crystal  space group  case  theory  result
Nb$_4$Sn$_3$  I4/mmm, #139  -  DFT (PBEsol)  lowest optical phonon at the zone centre (negative if imaginary) 74.54 cm⁻¹
HgAsP  P3m1, #156  (11$\bar{2}$0)-oriented surface, 10.5-Å-thick slab  DFT (r2SCAN)  density of states within about 0.2 eV of the Fermi level 0.134 states/eV per atom